Within LAK on r²SCAN geometries, an H atom (neighbours Ga at 1.67 Å (which has 4 O), In at 2.03 Å (5 O); nearest O at 2.49 and 2.50 Å) at an O vacancy holding two H (charge 0; as two H on metals; the missing O was bonded to 2 In, 1 Ga and 1 Zn; nearest metals Ga at 2.1 Å, In at 2.2 Å, Zn at 2.3 Å, In at 2.5 Å and Zn at 3.2 Å) in amorphous InGaZnO4 (remark: such values missed their lab check, which had only other elements; a learned potential made the glass) is found to have a ²H quadrupolar coupling constant (C_Q) of 0.051 MHz and an asymmetry parameter η of the electric field gradient tensor of 0.60.